DFT results

Compound  Symmetry  Case  Method  Remark  Work function [eV]
(110)-oriented tetragonal Ru2RhAl3 surface  P4/mmm, #123  6.3 Å thick film  WC  -  4.7
(100)-oriented tetragonal LaPtAlSi2 surface  I4mm, #107  13.0 Å thick film  BEEF-vdW  -  4.1
(101)-oriented tetragonal ScTi2Ga4 surface  I4/mmm, #139  16.6 Å thick film  HISS  -  4.6
(110)-oriented tetragonal MoCu5 surface  P4/mmm, #123  9.0 Å thick film  DFT-r2SCAN  -  4.4
RuGa2  Fddd  (001) surface, 13.0 Å film  HSEsol  doubtful  4.4
Sr2PdAg  -  thin (110)-oriented layer, ~13 Å thick, outermost Ag replaced by Au  DFT-HSE06  -  2.5
RuCrP2  Pmc21  (010) surface, 12.2 Å film  DFT-r2SCAN  -  4.1
(110)-oriented tetragonal Ru4NiAl5 surface  P4/mmm, #123  8.4 Å thick film  DFT-PBEsol  -  4.9
Mo2P3As  Cm  (010) surface, 9.4 Å film  DFT (LDA)  -  4.6
SrCaGa2  -  thin (010)-oriented layer, roughly 8 angstroms thick, using the ordered phase's crystallographic axes, outermost calcium atoms replaced by magnesium  DFT-HSE06  -  3.1
Co3Ni  P63/mmc  (10-10) surface, 8.5 Å film  DFT-r2SCAN  -  4.8
LaO  -  thin (110)-oriented layer, ~10 Å thick, outermost La replaced by Lu  DFT-r2SCAN  -  2.9
(10-10)-oriented hexagonal Hf2CrB6 surface  P6/mmm, #191  18.4 Å thick film  DFT-PBEsol  -  4.4
LaY2Sc2  -  thin (101)-oriented layer, roughly 12 angstroms thick, using the ordered phase's crystallographic axes, outermost scandium atoms replaced by lutetium  DFT-r2SCAN  -  3.0
CoPt2Ni  -  (100) film, about 9 Å thick ({110} on the underlying tetragonal axes), with Sn for the outermost Pt  HISS  doubtful  4.6
(10-10)-oriented hexagonal Sc3RuGa2Al3 surface  P-62m, #189  11.4 Å thick film  DFT-r2SCAN  -  3.7
(110)-oriented tetragonal Nb5Ru surface  P4/mmm, #123  4.5 Å thick film  DFT-PBEsol  -  4.4
As2Te3  -  Cl-for-Te substitution (Cl_Te) (3-fold site) in a sheet, 4.76% Cl doping  DFT (LDA)  doubtful  4.6
(110)-oriented tetragonal Co4Pt3Pd2Ni surface  P4/mmm, #123  5.6 Å thick film  DFT-PBEsol  -  5.2
PdCd  -  thin (110)-oriented layer, ~11 Å thick  DFT-r2SCAN  -  4.2
MgLa3Al2  P-3m1  (11-20) surface, 8.0 Å film  SOGGA  -  3.2
ScGe  -  thin (001)-oriented layer, ~10 Å thick  DFT-HSE06  -  2.7
(110)-oriented tetragonal NbV4Fe5 surface  P4/mmm, #123  4.0 Å thick film  MS1  doubtful  4.4
(100)-oriented tetragonal SnAs surface  I4mm, #107  9.9 Å thick film  rMGGAC  -  5.1
(001)-oriented tetragonal NbMo2 surface  I4/mmm, #139  19.1 Å thick film  DFT-HSE06  -  3.8
(100)-oriented orthorhombic Sc2Si3 surface  Fdd2, #43  4.5 Å thick film  DFT-r2SCAN  -  3.3
(110)-oriented tetragonal Sc5CoAg4 surface  P4/mmm, #123  9.2 Å thick film  BEEF-vdW  -  3.7
(100)-oriented tetragonal LaAg2Al2 surface  P4/nmm, #129  6.6 Å thick film  HSEsol  -  3.5
(101)-oriented tetragonal BaSr2In3 surface  P4/mmm, #123  7.7 Å thick film  DFT (LDA)  -  3.1
(100)-oriented monoclinic BaNi3P2 surface  C2/m, #12  13.2 Å thick film  r2SCAN+rVV10  -  3.3
Co2AuCu3Sn6  P312  (11-20) surface, 3.5 Å film  DFT-HSE06  -  4.6
Mn2AlSi  -  thin (100)-oriented layer, roughly 8 angstroms thick, using the ordered phase's crystallographic axes, outermost aluminum atoms replaced by gallium  DFT-r2SCAN  -  4.5